DFT results

Crystal, Symmetry, Case, Theory, Remark, Isotropic hyperfine coupling constant a_iso for ¹¹⁵In [MHz], ¹¹⁵In dipolar hyperfine coupling T (A∥ = A_iso + 2T) [MHz]
bixbyite In2O3, Ia-3, "P on O's site, charge +2, spin 1/2, about C1 symmetry, nucleus: In with 4 O at 2.07 to 2.17 Å and 1 P at 2.36 Å, 2.36 Å from the atom with the most spin", PBEsol on HSE06 geometries, this charge is never the stable one; the isotropic part lacks core polarization, -72.9, 4.97